{"formula": "FrTlAs", "sg": "P-1, #2", "xc": "r2SCAN+rVV10", "states at Fermi level with spin-orbit coupling [per eV per atom]": 0.018}
{"formula": "La2Y", "sg": "P-3m1, #164", "xc": "r2SCAN", "resistivity times mean free path along worst axis [×10⁻¹⁶ Ω m²]": 20.7, "spin polarisation of current [%]": 1}
{"formula": "Ca3Zn4", "sg": "Cmcm, #63", "xc": "r2SCAN", "states at the Fermi level [per eV per atom]": 0.57}
{"formula": "Na2HoSbS4", "sg": "P2/m, #10", "xc": "r2SCAN", "volume [Å³/atom]": 22.6}
{"formula": "BaSr2SnCl8", "sg": "Pmmm", "xc": "r2SCAN+SOC", "valence spin splitting [meV]": 0.00, "valence spin splitting coefficient α [eV Å]": 0.00, "conduction spin splitting [meV]": 0.00, "conduction spin splitting coefficient α [eV Å]": 0.00}
{"formula": "Zr3Ir2PdZnGa2", "sg": "Amm2", "xc": "r2SCAN", "reflectance (450 nm) [%]": 54, "reflectance (550 nm) [%]": 53, "reflectance (633 nm) [%]": 51, "reflectance (650 nm) [%]": 51}
{"formula": "KReH2Cl8", "sg": "P-1", "xc": "r2SCAN+rVV10", "mean field temperature [K]": 100, "Curie Weiss temperature [K]": 92, "magnon bandwidth [meV]": 51, "fastest magnon speed [km/s]": 4.5, "slowest magnon speed [km/s]": 0.37}
{"formula": "Ru2TiGe", "sg": "P4/mmm", "xc": "r2SCAN", "formation energy [eV/atom]": -0.68}
{"formula": "YSc2Cu4Si4", "sg": "Immm", "xc": "r2SCAN", "mean Bader basin volume (Y) [Å³]": 14.8, "mean Bader basin volume (Sc) [Å³]": 10.8, "mean Bader basin volume (Cu) [Å³]": 14.2, "mean Bader basin volume (Si) [Å³]": 19.2}
{"formula": "La2PdRhO6", "sg": "C2/m, #12", "xc": "HSE06", "calculated least direct gap [eV]": 1.81}
{"formula": "Ni5Nb(PO4)6", "sg": "R3, #146", "xc": "r2SCAN+U", "field gradient Vzz (Nb) [×10²¹ V/m²]": -1.52, "field gradient's asymmetry (Nb)": 0.00, "quadrupole coupling size (Nb) [MHz]": 11.7, "highest NQR line (Nb) [MHz]": 1.96}
{"formula": "Nb2CTeS", "sg": "P3m1, #156", "xc": "r2SCAN+rVV10", "calculated band gap [eV]": 0.00}
{"formula": "Nb2Ni3B2", "sg": "Cmmm, #65", "xc": "r2SCAN", "mean Bader charge (Nb) [e]": 1.37, "mean Bader charge (Ni) [e]": -0.30, "mean Bader charge (B) [e]": -0.92}
{"formula": "LaCu4Ag8", "sg": "I4/mmm, #139", "xc": "r2SCAN", "unscreened plasma energy of free electrons [eV]": 4.43, "least unscreened plasma energy over polarisations [eV]": 3.58, "lowest plasmon [eV]": 7.87, "plasmonic quality −ε1/ε2 at 633 nm": 1.4, "sunlight absorbed by an opaque piece [%]": 26, "daylight through a 10 nm film [%]": 39}
{"formula": "Rh3IrSn4", "sg": "Pm, #6", "xc": "r2SCAN", "elastic constant (C11) [GPa]": 262, "elastic constant (C12) [GPa]": 128, "elastic constant (C13) [GPa]": 116, "elastic constant (C22) [GPa]": 173, "elastic constant (C23) [GPa]": 106, "elastic constant (C33) [GPa]": 135}
{"formula": "HoB6O9(OH)3", "sg": "R3c, #161", "xc": "r2SCAN", "electron density of states mass [m_e]": 0.72, "effective density of conduction states at 300 K [per cm³]": 1.5e+19, "distance to the next conduction band [eV]": 0.92, "hole mass [m_e]": 11, "hole density of states mass [m_e]": 17, "effective density of valence states at 300 K [per cm³]": 1.7e+21}
{"formula": "CsMn2GeCl8", "sg": "P-3", "xc": "r2SCAN+U+rVV10", "site moments (Mn) [μB]": 4.23, "site moments (Ge) [μB]": -0.22}
{"formula": "Ca2AlTaO6", "sg": "I4/m, #87", "xc": "r2SCAN", "density [g/cm³]": 5.75}
{"formula": "CsCuF3", "sg": "I4/mcm, #140", "xc": "r2SCAN+U", "net magnetic moment [μB/atom]": 0.00}
{"formula": "SnSbAsSe", "sg": "R3m", "xc": "HSE06", "calculated band gap [eV]": 1.33}
{"formula": "BaAgScSe3", "sg": "P21/m, #11", "xc": "r2SCAN+rVV10", "mean Bader basin volume (Ag) [Å³]": 19.1, "mean Bader basin volume (Ba) [Å³]": 26.6, "mean Bader basin volume (Sc) [Å³]": 11.0, "mean Bader basin volume (Se) [Å³]": 32.2}
{"formula": "CaNb2O6", "sg": "Pbam, #55", "xc": "r2SCAN", "quadrupole coupling size (Nb) [MHz]": 41.6, "highest NQR line (Nb) [MHz]": 6.56}
{"formula": "TiVO4", "sg": "Cm, #8", "xc": "r2SCAN+U", "net magnetic moment [μB/atom]": 0.17}
{"formula": "NaScF4", "sg": "P31", "xc": "r2SCAN", "formation energy [eV/atom]": -3.86}